{"compound": "Σ59 (3 3 10)[1-10] symmetric tilt grain boundary in bcc Ta", "method": "DFT-r2SCAN", "remark": "not checked against measurements", "ideal brittle fracture energy of the perfect lattice on the GB planes [J/m^2]": 5.83}
{"compound": "Σ19 (32-50)[0001] symmetric tilt grain boundary in hcp Zr", "method": "DFT-r2SCAN", "remark": "not checked against measurements", "ideal brittle fracture energy of the perfect lattice on the GB planes [J/m^2]": 3.58}